Simulation summary

* RhTh2N2 (space group I4/mmm): r²SCAN electron-phonon resistivity at room temperature along the direction of highest conductivity 10.41 μΩ-cm, resistivity anisotropy ρ_max/ρ_min 7.92, ρ_ph(77 K) from Ziman's formula with r2SCAN 1.88 μΩ-cm, temperature coefficient of the phonon-limited resistivity at room temperature in r2SCAN 0.40 % per K, τ_Drude (300 K, r2SCAN) 17.9 fs, Drude plasma frequency calculated with r2SCAN 4.31 eV
* Sn2Re6Se11 (space group R-3c): r²SCAN magnetic moment per atom 0.0 μB per atom